First-principles data

We ran rVV10 on CH3N3O2Se in P-1 (remark: doubtful) and found that its directionally averaged hole effective mass (harmonic mean) is 3.723 m0.

When C10H8N2 in P21/c (+1% uniaxial strain along [001]) is calculated with HSE06+D3, the first-shell N bond distance (max.) is 1.169 Å.

We ran HSE06 on hafnium germanate in Cmmm, no. 65 and found that its calculated minimum direct band gap is 3.422 eV, its VRH shear modulus G is 126.7 GPa, its Young's modulus (Voigt–Reuss–Hill average) is 323.9 GPa, its νH is 0.278, its longitudinal wave speed cL in a polycrystal is 7.162 km/s and its vt (polycrystal) is 3.969 km/s.

When trigonal Se in P3121 (+1.5% uniaxial strain along [11-20]) is calculated with rev-vdW-DF2, the lowest optical phonon frequency at Γ (imaginary shown as negative) is 120.7 cm-1.

We ran r²SCAN on Pt4NiHg in P4/mmm, no. 123 and found that its volume is 15 A^3/atom.

We ran GGA-PBEsol on VMoNi8 in P4/m, no. 83 and found that its calculated Eg is 0.0 eV.

When Na4AlGaF10 in C2/m, no. 12 (under +3.6% shear between [100] and [010]) is calculated with CAM-B3LYP, the strong optical absorption onset E_onset at 10 μm⁻¹ is 12.26 eV, the reflectivity at 589 nm is 1.384 %, the real refractive index (589 nm) is 1.267, the extinction coefficient k at 589 nm is 0.000, the real refractive index (193 nm) is 1.292 and the extinction coefficient k at 193 nm is 0.000.

We ran GGA-PBEsol on Hf2MoAs6 in C222, no. 21 (in the unit cell of Nb2MoAs6) and found that its D(E) averaged from about 0.2 eV below to about 0.2 eV above EF is 0.610 states/eV per atom.

When C11H24Cl6In2Te2 in P-1 is calculated with rVV10, the directionally averaged hole effective mass (harmonic mean) is 3.149 m0, the VRH shear modulus G is 4.08 GPa, the Young's modulus (Voigt–Reuss–Hill average) is 10.85 GPa and the νH is 0.330.

We ran r²SCAN on pseudobrookite Sc2TiO5 and found that its first-shell Sc bond distance (max.) is 2.244 Å.

When C34H20F4O2 in P-1, no. 2 (at p = 1.5 GPa) is calculated with HISS, the calculated Eg is 1.7 eV.

When Ni2In-type Mn2Sn in P63/mmc (spins ferromagnetic) is calculated with LDA, the D(E) averaged from about 0.4 eV below to about 0.4 eV above EF is 0.990 states/eV per atom, the degree of spin polarisation around EF is -24.75 % and the maximum local spin moment is 2.551 μ_B.

When cadmium(II) sulfide in R3m, no. 160 (under uniaxial strain of +1.5% in the [1-100] direction) is calculated with r²SCAN, the calculated Eg is 1.6 eV. In the lab, unstrained CdS (hexagonal, P63mc) shows a band gap of 2.42 eV.

When Ga5Al3N6As2 in Cm, no. 8 is calculated with r²SCAN, the D(E) averaged from about 0.4 eV below to about 0.4 eV above EF is 0.046 states/eV per atom.

We ran rVV10 on Ti3S4Te2 in C2/m, no. 12 and found that its volume is 24 A^3/atom.

We ran HSE06 on Mg3Hg4Se2Te5 in R3m, no. 160 (+1.6% strain along [0001], no Poisson relaxation) and found that its calculated Eg is 0.5 eV.

We ran PBEsol+DMFT on Ru2Al2Co in R3m, no. 160 and found that its maximum long-time d-shell magnetic moment in the paramagnetic phase is 0.421 μ_B, its max. instantaneous d moment is 1.593 μ_B and its quasi-particle mass in units of the bare band mass is 1.458.

When SbGaO3 in R3m, no. 160 is calculated with r²SCAN, the calculated Eg is 3.2 eV.

We ran HSE06 on Na3SbS4 in I-43m and found that its calculated Eg is 3.0 eV.

When γ-Ti3O5 in C2/c (-2.4% uniaxial strain along [100]) is calculated with PBEsol+DMFT, the maximum long-time d-shell magnetic moment in the paramagnetic phase is 0.540 μ_B, the max. instantaneous d moment is 1.374 μ_B and the quasi-particle mass in units of the bare band mass is 1.633.

When Pd5Cu3 in P63/mcm is calculated with rev-vdW-DF2, the D(E) averaged from about 0.4 eV below to about 0.4 eV above EF is 1.164 states/eV per atom.

When LaMoO4 in I41/amd, no. 141 (in the unit cell of GdMoO4) is calculated with PBEsol+DMFT, the maximum long-time d-shell magnetic moment in the paramagnetic phase is 0.826 μ_B and the max. instantaneous d moment is 1.632 μ_B.

When MgScTa in I4mm, no. 107 (in the unit cell of MgScZr) is calculated with GGA-PBEsol, the C44 is 58.02 GPa.

When palmierite-type Ba3Nb2O8 in R-3m (+1% biaxial strain in the (0001) plane) is calculated with HSE06, the calculated minimum direct band gap is 6.196 eV.